Simulation summary

Compound & Case & Functional & Remark & Result \\
\hline
SiO$_2$/Si(001) & Si atom (bonded to 1 Cl at 2.06 Å and 3 Si at 2.32 to 2.41 Å; bonded to the added Cl; 0.8 Å into the Si from the interface) at a Si dangling bond (backed by three Si, a model of the Pb1 centre) with added Cl (charge 0; at the interface) in a stack & r2SCAN ΔSCF on HSE06 geometries & atoms' shifts narrowly missed their lab check; one small model of the interface; the frozen core made Si's shifts 12% too large in test molecules & XPS binding-energy shift of Si 2p from the same atom's defect-free value 0.68 eV \\
a-HfO$_2$ with an OH site density of 6.7 sites/nm² & reaction C2H5* → C2H4 + H* at a full inhibitor layer of iodoethane (bound by EtI → C2H5* + I*; 1.7 per nm²), 1.19 nm² cell & transition-state theory on r2SCAN+rVV10 & this method missed its lab check on layers' densities and losses; one patch of a glass that a learned potential made & log10 of the site-normalized net reaction rate in s⁻¹ at 150 °C, with competing channels neglected -10.1; log10 of the site-normalized net reaction rate in s⁻¹ at 250 °C, with competing channels neglected -5.7; log10 of the site-normalized net reaction rate in s⁻¹ at 350 °C, with competing channels neglected -2.7; log10 of the site-normalized net reaction rate in s⁻¹ at 450 °C, with competing channels neglected -0.5 \\
an adlayer of OH on Ni(111) & 0.85 nm² cell & RPBE//rev-vdW-DF2 & not checked against measurements; the surface itself rearranges & average formation energy per adsorbate at a coverage of 11.8 nm⁻², relative to gas-phase H$_2$O and H$_2$ 0.44 eV \\
Si dangling bond (backed by two Si and one Ge) with added H near the interface of HfO2/SiO2 on Si0.5Ge0.5(001) strained to Si & 0.6 Å into the Si0.5Ge0.5 from interface 4, the lower (001) face of Si0.5Ge0.5 against SiO2 & DFT-HSE06 & one site in one model & integrated spin density in charge state 0 0.00 Bohr magnetons \\
gas-phase reaction GeF2(OH)2 → GeF(OH)2 + F & - & ωB97M-V//PBE0-D3(BJ) & - & bond dissociation enthalpy (BDE) at 298 K 522.4 kJ/mol; ΔG$_r$ at 298 K and 1 bar 480 kJ/mol; ΔG$_r$ at 500 K and 1 bar 451 kJ/mol; ΔG$_r$ at 700 K and 1 bar 422 kJ/mol \\
wurtzite GaN with 33.3% Sc on the cation sublattice & (0001) film at +3% biaxial strain, one quasi-random Ga32Sc16N48 cell & DFT-r2SCAN & not checked against measurements & lattice constant a 3.404 Å; unit-cell edge c 5.035 Å \\
gaseous IrF3Cl & name: chlorotrifluoroiridium & ωB97M-V//ωB97X-D3(BJ) & - & iridium 5d content of the orbital vacated by vertical electron removal 75 %; iridium 6s content of the orbital vacated by vertical electron removal 18 %; fluorine 2p content of the orbital vacated by vertical electron removal 5 %; r$_{rms}$ of the orbital vacated on vertical ionisation 1.2 Å \\
BH$_2$OH_ads on molybdenum (110) & - & detailed balance with unit sticking on r2SCAN+rVV10//rev-vdW-DF2 & the same calculation in rev-vdW-DF2 missed its lab check on binding energies & log10 k$_{des}$ (s⁻¹) at 200 °C -7.9; log10 k$_{des}$ (s⁻¹) at 300 °C -3.5; log10 k$_{des}$ (s⁻¹) at 400 °C -0.4 \\
reaction of the OH⁻ anion with Ga(OH)$_2$(H$_2$O)–AsH$_2$ (model compound for GaAs) that cleaves the Ga–As linkage in water & no further explicit waters, etchant at 1 mol/L, hydrolysis & DLPNO-CCSD(T)/CBS//B3LYP-D4 plus ωB97M-V/SMD solvation & this method missed its lab check; the change with temperature is unreliable; the metal has fewer neighbors than in many solids, so may react far more easily than its film; the metal may hold too few waters; with so few waters the separated reactants lie too high, so the etchant seems too reactive; ωB97M-V's barriers on metals are below measured ones & log10 of the Eyring rate constant per bond (s⁻¹) at 80 °C and 1 M etchant -0.9 \\
gas-phase dissociative ionization e⁻ + SnH2(NMe2)2 → SnH2(NMe2) + NMe2⁺ + 2 e⁻ & - & r2SCAN-D4//ωB97X-D3(BJ) & not checked against measurements; a ground state's spin is unsure; the ion is taken intact, though it has a lower isomer & thermochemical threshold E$_{th}$(0 K) 10.70 eV \\
polar orthorhombic (Pca21) ZrO$_2$ with La on 6.25% of the cation sites and Nb on 6.25% of the cation sites & (001) film at 0% biaxial strain, one quasi-random Zr28La2Nb2O64 cell & DFT-r2SCAN & not checked against measurements & lattice constant a 5.312 Å; b 5.108 Å; unit-cell edge c 5.132 Å \\
reaction Al(CH3CH(CH2)CH3)2(CH3CH(CH3)O)* → Al(CH3CH(CH2)CH3)2* + CH3CH(CH3)O* on Al-terminated Al3Ti(110) & - & RPBE//rev-vdW-DF2 & - & activation energy from the adsorbed reactant 0.63 eV; transition-state energy relative to the gas-phase reactant 0.32 eV \\
InGaZnO$_4$ in the amorphous state & Zn atom (bonded to 4 O; 3.91 Å from the defect) at interstitial H (charge -1; as a hydroxyl; nearest metals Ga at 2.4 Å, Ga at 2.5 Å, Zn at 2.8 Å, Ga at 2.9 Å and Ga at 3.1 Å) & DFT-r2SCAN & not checked against measurements; a learned potential made the glass; metals trap two of the electrons, and in HSE06 such forms are almost never as stable as charge +1; without the cell's charged background, about 0.2 eV higher per unit of positive charge; with the core hole its sign may differ & initial-state Zn 1s core-level shift (CLS) from the mean Zn binding energy in the defect-free film 0.15 eV; ΔE$_B$(Zn 1s, initial state) with respect to the same site in the defect-free cell 0.09 eV \\
substitutional Bi on the Pd site in amorphous Pd$_{78}$Cu$_6$Si$_{16}$ & mean over sites & PBEsol on r2SCAN geometries & not checked against measurements; a learned potential made the glass & substitutional energy with respect to bulk bismuth and bulk palladium 0.42 eV \\
the gas-phase dissociative electron attachment e⁻ + BeMe → Be + CH3⁻ & - & ωB97M-V//ωB97X-D3(BJ) & not checked against measurements & thermochemical threshold E$_{th}$(0 K) 2.05 eV \\
amorphous Si$_3$N$_4$ with F and NH surface densities of 4.3 and 4.3 nm⁻², respectively & etch step (*N)SiF3 + HCl(g) → *NH + SiClF3(g) (HCl breaking the last Si-N back bond; once the site has reacted with 2 HF), at the Si that starts bonded to F at 1.57, F at 1.57, F at 1.58 and N at 1.68 Å, whose 1.68 Å bond breaks, 1.16 nm² cell & HSE06-D3(BJ)//r2SCAN+rVV10 & not checked against measurements; its edge-sharing tetrahedra may be unusually reactive; one patch of a glass that a learned potential made; one site of one small amorphous model; the reference surface relaxed to a lower form; the surface is metastable, as it has a lower form & overall reaction energy (isolated reactants to isolated products) 0.22 eV; ΔE (separated reactants → adsorbed products) -0.18 eV; desorption energy of the gas-phase product 0.40 eV \\
H/Si(100)-(2×1) at 1 ML coverage (one H on each dimerized Si) & band of the bend of SiH bonded to three Si (2 modes per cell) at the reacting site before the step Si-H* + AlMe3 → Si-AlMe2* + CH4, 1.2 nm² cell & r2SCAN+rVV10 & not checked against measurements; this method's intensities are noisy on Si and Ge, and weak ones by twofold or more & absolute IR intensity A per cell (E-field perpendicular to the surface) 0.9 km/mol \\
amorphous Al2O3 with 7.2 OH per nm² & Si atom (bonded to C and 3 Cl, and to O of the surface) of intact adsorbed SiMeCl3, coverage 0.90 per nm² & PBEsol ΔSCF on r2SCAN+rVV10 geometries & not checked against measurements; one small patch, and a learned potential made the glass; the surface is metastable, as it has a lower form; at best metastable, as a reacted form is lower; a bond of the surface opens & core-level Si 2p3/2 binding-energy shift (relative to Si bonded to C and 3 Cl in gaseous SiMeCl3) -1.42 eV \\
baddeleyite (ZrO$_2$) & arsenic atom occupying a zirconium lattice site, charge 0, spin 1/2, about C1 symmetry, nucleus: As with 4 O at 1.78 to 2.15 Å, part of the defect and with the most spin & DD-PBE0 on HSE06 geometries & this charge is never the stable one; the isotropic part lacks core polarization & isotropic part of the ⁷⁵As hyperfine interaction 4651 MHz; ⁷⁵As anisotropic hyperfine constant b (A∥ = a + 2b) 92.4 MHz \\
Br⁻ + SiF$_2$Cl⁺ ion-pair channel of gas-phase SiF$_2$ClBr under electron impact & - & ωB97M-V//ωB97X-D3(BJ) & not checked against measurements & thermochemical threshold E$_{th}$(0 K) 9.36 eV \\
the gas-phase reaction BiI → Bi + I & - & a collision-limit estimate on PBE0-D3(BJ) & not checked against measurements; spin-orbit coupling is treated only roughly & upper-bound log10 k(p→∞) at 200 °C, with k in s⁻¹ -8.3; upper-bound log10 k(p→∞) at 300 °C, with k in s⁻¹ -4.4; upper-bound log10 k(p→∞) at 400 °C, with k in s⁻¹ -1.6 \\
cubic BN & copper in an interstitial position & r2SCAN with HSE06 band edges & a lower state may be missing & highest stable charge state 2 e; lowest thermodynamically stable charge state -1 e \\
gas-phase reaction TeCl(OtBu) → TeCl + OtBu & - & a collision-limit estimate on PBE0-D3(BJ) & not checked against measurements; spin-orbit coupling is treated only roughly & upper-bound log10 k(p→∞) at 200 °C, with k in s⁻¹ -5.4; upper-bound log10 k(p→∞) at 300 °C, with k in s⁻¹ -1.2; upper-bound log10 k(p→∞) at 400 °C, with k in s⁻¹ 1.7 \\
(0001) surface of wurtzite CoO bearing 5.7 bridging OH groups per square nanometre, representing cobalt native oxide & reaction O-H* + Mo(NMe2)4 → O-Mo(NMe2)3* + HNMe2 (Mo(NMe2)4 = tetrakis(dimethylamido)molybdenum), 1.40 nm² cell & HSE06-D3(BJ)//r2SCAN+rVV10 & r2SCAN+rVV10 missed its lab check on barriers; a spin crossing wasn't calculated & E$_{TS}$ − E(separated reactants) -1.31 eV \\
loss of one H atom from adsorbed CH$_2$CN to the surface, forming CHCN* and H*, on Si-terminated CoSi$_2$(111) & - & optB88-vdW//rev-vdW-DF2 & not checked against measurements & energy change of the surface reaction, each species adsorbed on its own 0.17 eV \\
hydrogen interstitial (H_i) in a-In-Ga-Zn-O with In:Ga:Zn = 5:1:3 & 168-atom sample no. 5, Fermi level at the conduction band minimum, against ½H2 & HSE06 (relaxed in HSE06) & a learned potential made the glass; the activation energy is too high, to judge by measurements & formation energy of the most stable site plus percolation barrier for migration, charge +1 0.02 eV \\
intermediate in the aqueous cleavage of the B-O bond of [B(OH)2F-OSiH3]⁻ (a cluster model of borosilicate glass) by water & 3 further explicit waters, in pure water, dissociative path; at this point: with the bond broken and nothing in its place & ωB97M-V/SMD//B3LYP-D4 & - & IAO charge on the central B atom 1.04 e; IAO atomic charge on the departing O atom -1.02 e \\
anatase TiO2 with 1 Ga for Ti and 1 interstitial Li in 16 formula units & lowest arrangement found, stress-free, space group C2 & r2SCAN+rVV10 & not checked against measurements & average distance from Ti to its bonded neighbors 1.947 Å; minimum bond length around Ti 1.865 Å; effective CN of Ti atoms 6; Δr$_{max}$(Ti) from the ideal site 0.07 Å; average distance from Ga to its bonded neighbors 1.967 Å; minimum bond length around Ga 1.928 Å \\
amorphous In-Ga-Zn oxide (In:Ga:Zn = 1:1:2) & In atom (neighbours O at 2.13, 2.22, 2.24, 2.42 and 2.43 Å; H at 1.88 Å; nearest metal Zn at 3.10 Å; 1.88 Å from the defect) at an O vacancy holding one H (charge 0; as H on metal; the missing O was bonded to 2 In and 2 Zn; nearest metals In at 1.9 Å, Zn at 2.0 Å, Zn at 2.2 Å, In at 2.7 Å and Zn at 3.5 Å) & DFT-r2SCAN & a learned potential made the glass; this form is never the stable one in HSE06 & s-channel spin population in the atom's projector augmented-wave sphere 0.008 electrons; l = 1 projected spin population in the atom's PAW augmentation sphere 0.007 electrons; net spin of d character in the atom's projector augmented-wave sphere 0.002 electrons \\
bare C54 TiSi$_2$(001) surface & Mo(CO)6 adsorbed, 1.57 nm² cell & transition-state theory on optB88-vdW//r2SCAN+rVV10 & not checked against measurements; includes a rearrangement of the surface; the adsorbed molecule has a nearly broken bond; the slab has a lower form & molecular desorption activation energy from the local Arrhenius slope at 250 °C 2.77 eV; base-10 logarithm of the rate constant for desorption of the intact molecule in s⁻¹ at 150 °C -12.8; base-10 logarithm of the rate constant for desorption of the intact molecule in s⁻¹ at 250 °C -6.4; base-10 logarithm of the rate constant for desorption of the intact molecule in s⁻¹ at 350 °C -2.2; base-10 logarithm of the rate constant for desorption of the intact molecule in s⁻¹ at 450 °C 0.9 \\
ligand-exchange pathway from SiCl$_4$ + SiH$_2$I$_2$ to SiCl$_3$I + SiH$_2$ClI in the gas phase & - & PW6B95-D3(BJ)//ωB97X-D3(BJ) & not checked against measurements & ΔH‡(298 K) relative to separated reactants on the singlet surface 167.5 kJ/mol \\
splitting of adsorbed SiI$_2$CH$_3$ into adsorbed SiICH$_3$ and one iodine adatom on the silicon-terminated (210) face of TiSi (axis lengths b < c < a) & - & r2SCAN+rVV10//rev-vdW-DF2 & not checked against measurements & energy change of the surface reaction, each species adsorbed on its own 0.02 eV \\